Computed values

At the PBE0-D3(BJ)//ωB97X-D3(BJ) level, the gas-phase dissociative electron attachment e⁻ + Fe(OH)(Me-amd) → Fe(OH) + Me-amd⁻ (Me-amd: N,N'-dimethylacetamidinato) (remark: not checked against measurements; a ground state's spin is unsure) shows a thermochemical threshold energy at 0 K of 2.37 eV. According to ωB97M-V//ωB97X-D3(BJ), the gas-phase dissociative electron attachment e⁻ + IrCl(PF3) → Ir(PF3)⁻ + Cl (remark: not checked against measurements; unsure, as CCSD(T) disagrees; includes a large, rough spin-orbit shift; a ground state's spin is unsure) has a thermochemical threshold energy at 0 K of 2.50 eV. According to CCSD(T)//ωB97X-D3(BJ), the gas-phase dissociative electron attachment e⁻ + GaMe(nBu) → GaMe + nBu⁻ (remark: not checked against measurements) has a thermochemical threshold energy at 0 K of 1.22 eV. At the r2SCAN-D4//ωB97X-D3(BJ) level, the EI fragmentation Ru(CO)(N₂) + e⁻ → [CO]⁺ + Ru(N₂) + 2e⁻ (gas phase) (remark: not checked against measurements) shows a thermochemical threshold energy at 0 K of 16.38 eV. According to r2SCAN-D4//ωB97X-D3(BJ), Al(O₂CH)(g) + e⁻ → Al(g) + O₂CH⁻(g) (remark: not checked against measurements) has a thermochemical threshold energy at 0 K of 1.83 eV. At the CCSD(T)//ωB97X-D3(BJ) level, the gas-phase DEA reaction AlFBr₂ + e⁻ → AlBr₂ + F⁻ (remark: not checked against measurements) shows a thermochemical threshold energy at 0 K of 3.26 eV. According to B2GP-PLYP-D3(BJ)//ωB97X-D3(BJ), the gas-phase dissociative electron attachment e⁻ + ZrCp2Me → ZrCpMe⁻ + Cp (remark: not checked against measurements; a ground state's spin is unsure) has a thermochemical threshold energy at 0 K of 4.48 eV. At the B2GP-PLYP-D3(BJ)//ωB97X-D3(BJ) level, the gas-phase dissociative ionization e⁻ + GeH2Br2 → GeH2Br⁺ + Br + 2 e⁻ (remark: not checked against measurements) shows a thermochemical threshold energy at 0 K of 11.25 eV.